DFT results

## 4H-carborundum, W_{Si} center, 4H polytype, quasi-cubic (k) Si site, charge +2
r²SCAN results
W displacement from the ideal lattice site: 0.05 Å

## zincblende boron nitride, W_{B} center, neutral, 1 unpaired electron
r²SCAN results
W displacement from the ideal lattice site: 0.14 Å